{"compound": "InGaZnO4 in the amorphous state", "system": "In atom (bonded to 5 O; 3.52 Å from the defect) at an O vacancy (charge 0; the missing O was bonded to 1 In and 3 Zn; nearest metals Zn at 1.7 Å, Zn at 1.9 Å, In at 2.0 Å, Zn at 2.5 Å and Ga at 3.5 Å)", "method": "HSE06 on r2SCAN geometries", "remark": "such values missed their lab check, which had only other elements; a learned potential made the glass; it may ionize in a larger cell", "indium-115 quadrupolar coupling C_Q [MHz]": 143}